DFT results

* α-cristobalite SiO2(101) with 4.9 single silanols per nm², O atom (in C3H11HfO6Ti; bonded to Ti and Hf; accepting an H bond from O) of the adsorbed product of the step Hf-O-H* + Ti(OMe)4 → Hf-O-Ti(OMe)3* + MeOH (earlier: HfCl4 binds at O-H and loses Cl as HCl, then H2O replaces the grafted group's Cl with OH, releasing HCl (three times)), coverage 0.61 per nm²: r2SCAN on r2SCAN+rVV10 geometries (remark: the product may have lower forms) Bader charge of O (ground state) -1.18 e, Bader charge of O (with the core hole, counting its charge) -0.72 e, adsorbate's gain of Bader electrons with the core hole (which overstates the charge transfer) 0.13